First-principles data

At the HSE12s level, Ti4MoRh11 (space group Amm2, No. 38) (short dopant–dopant distance) shows a density of states within about 0.4 eV of the Fermi level of 0.557 states/eV per atom. According to AM05, ScPdIn2(1 1 0) (space group C2/m, No. 12) (t_film = 11.2 Å) has a calculated band gap of 0.0 eV. According to hybrid DFT (HSE06), chlorine replacing carbon in Hf3CSb (space group Cmcm, No. 63) (substituted fraction x = 1/6) has a substitution energy of 1.8 eV. According to DFT (r2SCAN), LaPtBN(1 0 0) (space group P4/nmm, No. 129) (t_film = 5.7 Å) (remark: doubtful) has a density of states within about 0.2 eV of the Fermi level of 0.348 states/eV per atom. At the MS0 level, neutral antisite aluminum on the arsenic sublattice in In3AlAsSb3 (space group C2, No. 5) (supercell size: 48 atoms) shows a calculated gap between filled and empty levels of 0.000 eV. According to hybrid DFT (HSE06), the (100) surface of InGa4Sb5 (space group I-4) (9.8 Å film) has a mean distance to the nearest neighbour of 2.722 Å, a distance between the film's outermost nuclei of 8.797 Å and a shortest distance between two atoms of 2.633 Å. At the DFT (r2SCAN) level, As substituting for Se (site 2 of 2) in Mg2SeTe (space group Cm) (1 in 12) shows a substitution energy of 2.8 eV. According to GFN1-xTB (tight binding), a sheet of CuI has a calculated widest gap near the Fermi level of 4.116 eV and a calculated gap between filled and empty levels of 4.116 eV. According to DFT (r2SCAN), a neutral zinc vacancy (site 4 of 4) in Rh2PdZn9 (space group P4/mmm, No. 123) (supercell size: 48 atoms) has a mean outward shift of the defect site's first shell of neighbours of -0.041 Å and a largest shift of a host atom of 0.131 Å. According to HSEsol, Sr2Bi3(0 0 1) (space group Pnna, No. 52) (t_film = 9.9 Å) has a calculated band gap of 0.0 eV. According to PBEsol+D3, CsZn2BO3Cl2 (space group R32, No. 155) has an elastic constant C33 of 27.69 GPa, an elastic constant C44 of 5.00 GPa, a Poisson's ratio (Hill average) of 0.358, a longitudinal speed of sound in a polycrystal of 3.981 km/s, a transverse speed of sound in a polycrystal of 1.870 km/s and an elastic Debye temperature of 223.6 K. As measured, SbSI (phase not stated) has a band gap of 1.8 eV (indirect, microrods). According to HSE06+D3(BJ), SbSI (space group C2/m, No. 12) has a calculated widest gap near the Fermi level of 1.974 eV and a calculated gap between filled and empty levels of 1.974 eV. At the DFT (PBEsol) level, a (10-10) film of Hf2ZnC (slab thickness of about 8 Å, indexed in the ordered cell, Zn atoms nearest the surface replaced with Sn) shows a mean distance to the nearest neighbour of 2.358 Å, a height between the outermost atoms of 7.121 Å and a distance from a replaced site to the nearest atom of the rest of the film of 2.885 Å. At the DFT (r2SCAN) level, K3RbCdP2 (space group R3m) shows a density of 2.397 g/cm³, a mean distance to the nearest neighbour of 2.952 Å, a lattice constant a of 5.727 Å, a lattice constant c of 27.59 Å, a mean distance from Rb to its 9 nearest neighbours of 3.688 Å and a mean distance from K to its 9 nearest neighbours of 3.645 Å. According to hybrid DFT (HSE06), neutral antisite aluminum on the copper sublattice in YCu3Al2 (space group P6/mmm, No. 191) (54-site supercell, all Δμ = 0 relative to the elemental phases) (remark: doubtful: it includes the strain energy of another functional's geometry) has a formation energy of -0.3 eV. At the DFT (PBEsol) level, Ti2GeO6(1 1 0) (space group C2/c, No. 15) (t_film = 7.7 Å) shows a surface energy of 0.2 J/m². At the r2SCAN+SOC level, the (110) surface of AgAl3 (space group P4/nmm) (4.1 Å film) shows a density of states within about 0.2 eV of the Fermi level of 0.441 states/eV per atom. At the DFT (PBEsol) level, a neutral platinum vacancy (site 5 of 5) in Pt5Cu4 (space group P1, No. 1) (36-atom supercell, Pt-rich conditions) shows a formation energy of 1.6 eV. According to B3PW91, ordered Cd0.5Hg0.5S (space group Fdd2, No. 43) has a calculated band gap of 1.5 eV. According to r2SCAN+rVV10, molybdenum replacing chromium in ScCrO4 (space group Cmcm, No. 63) (substituted fraction x = 1/6) has a density of states within about 0.4 eV of the Fermi level of 0.279 states/eV per atom, a spin polarisation near the Fermi level of 99.99 %, a net spin moment of the cell of 6 μB and a largest spin moment on one atom of 1.162 μB. At the MVS level, AlSiCN(11-20) (space group P3m1, No. 156) (t_film = 9.3 Å) shows an ionization energy of 5.6 eV. According to rMS-RPBEl, CrSeBr (space group P3m1) has a magnetic moment of 1.0 μB per atom. At the DFT (PBEsol) level, neutral antisite silicon on the germanium sublattice in ordered Ge0.25Si0.75 (space group Cmcm, No. 63) (32-atom simulation cell, +2.4% equibiaxial strain parallel to (010)) shows a calculated gap between filled and empty levels of 0.106 eV. According to DFT (PBEsol), EuFe2Si2 (space group I4/mmm, No. 139) (remark: doubtful) has a magnetic moment of 1.2 μB per atom.